crystal  space group  functional  formation energy [eV/atom]
monoclinic GaNi4Ta  C2/m, #12  DFT (r2SCAN)  -0.28